{"compound": "anation of [Fe(H2O)6]³⁺ by CHO2⁻ in aqueous medium to yield [Fe(CHO2)(H2O)5]²⁺ and H2O", "system": "ligand, in any protonation state: formate", "method": "ωB97M-V/SMD//B3LYP-D4 with 12 explicit outer waters", "remark": "this method missed its lab check; the method's mean absolute error on like measurements is 1.8 log units", "log10 K_assoc at T = 25 °C": 5.2, "standard Gibbs free energy of reaction at 25 °C [kJ/mol]": -30.0}
{"compound": "a free-standing (001) film of 6 cation layers cut from θ (C2/m) Al2O3", "system": "indexed on a 11.8 × 2.9 × 5.6 Å cell, at +2% biaxial strain, bare", "method": "PBEsol on r2SCAN+rVV10 geometries", "remark": "not checked against measurements", "specific surface energy (mean of both faces, relative to the equally strained crystal) [J m⁻²]": 1.85, "energy relative to the bulk α (corundum, R-3c) phase without strain [meV per cation]": 448.4, "energy of the equally strained crystal that it was cut from relative to the bulk α (corundum, R-3c) phase without strain [meV per cation]": 105.3, "unsigned vacuum potential jump ΔV_vac between opposite faces [eV]": 0.00}